{"formula": "Ca2ScPd3 intermetallic", "sg": "P4/mmm", "xc": "r2SCAN meta-GGA", "formation energy [eV/atom]": -0.75}
{"formula": "double perovskite Sr2YIrO6", "sg": "P21/c", "xc": "r2SCAN meta-GGA", "formation energy [eV/atom]": -2.60}
{"formula": "Ba2Zn3Al4Si", "sg": "P-4m2", "xc": "r2SCAN meta-GGA", "formation energy [eV/atom]": -0.27}
{"formula": "barium bismuth arsenide BaBiAs2", "sg": "C2/m", "xc": "r2SCAN+rVV10", "formation energy [eV/atom]": -0.71}
{"formula": "rubidium europium chromium oxide RbEuCr2O8", "sg": "C2/m", "xc": "r2SCAN meta-GGA", "formation energy [eV/atom]": -2.25}
{"formula": "lead iron plutonium oxide PbFePuO5", "sg": "C2/c", "xc": "r2SCAN+U", "formation energy [eV/atom]": -2.19}
{"formula": "cesium protactinium chloride Cs3PaCl7", "sg": "Cm", "xc": "r2SCAN+rVV10", "formation energy [eV/atom]": -2.35}
{"formula": "Y3Ir7Ga2 intermetallic", "sg": "R-3m", "xc": "r2SCAN meta-GGA", "formation energy [eV/atom]": -0.81}
{"formula": "K2SrCdBiSb", "sg": "Pmc21", "xc": "r2SCAN+rVV10", "formation energy [eV/atom]": -0.73}
{"formula": "lanthanum gold selenide La5AuSe8", "sg": "I-4", "xc": "r2SCAN+rVV10", "formation energy [eV/atom]": -2.04}
{"formula": "Sr2Ca7 intermetallic", "sg": "P-62m", "xc": "r2SCAN meta-GGA", "formation energy [eV/atom]": 0.04}
{"formula": "tantalum cobalt nitride Ta3CoN", "sg": "P-1", "xc": "r2SCAN meta-GGA", "formation energy [eV/atom]": -0.67}
{"formula": "rubidium rhodium iridium selenide Rb3Rh2IrSe6", "sg": "C2/m", "xc": "r2SCAN meta-GGA", "formation energy [eV/atom]": -0.81}
{"formula": "La2Cu3Au2 intermetallic", "sg": "C2/m", "xc": "r2SCAN meta-GGA", "formation energy [eV/atom]": -0.46}
{"formula": "C7H8S3", "sg": "P212121", "xc": "r2SCAN+rVV10", "formation energy [eV/atom]": 0.00}
{"formula": "lithium magnesium zinc arsenide Li2MgZnAs2", "sg": "P-4m2", "xc": "r2SCAN meta-GGA", "formation energy [eV/atom]": -0.74}
{"formula": "CaCuPu2O8", "sg": "Cmmm", "xc": "r2SCAN+U", "formation energy [eV/atom]": -2.40}
{"formula": "niobium cobalt silicide Nb4CoSi", "sg": "P4/mcc", "xc": "r2SCAN meta-GGA", "formation energy [eV/atom]": -0.35}
{"formula": "strontium nickel silicide SrNiSi2", "sg": "R-3m", "xc": "r2SCAN meta-GGA", "formation energy [eV/atom]": -0.57}
{"formula": "LaAu10Al2 intermetallic", "sg": "Fmmm", "xc": "r2SCAN meta-GGA", "formation energy [eV/atom]": -0.40}
{"formula": "Hf5NbZn4 intermetallic", "sg": "P4/mmm", "xc": "r2SCAN meta-GGA", "formation energy [eV/atom]": -0.17}
{"formula": "lanthanum yttrium sulfide La4YS7", "sg": "Cm", "xc": "r2SCAN+rVV10", "formation energy [eV/atom]": -2.49}
{"formula": "TiAu2Zn intermetallic", "sg": "Fm-3m", "xc": "r2SCAN meta-GGA", "formation energy [eV/atom]": -0.38}
{"formula": "hafnium nickel copper antimonide Hf4NiCuSb2", "sg": "Pm", "xc": "r2SCAN meta-GGA", "formation energy [eV/atom]": -0.48}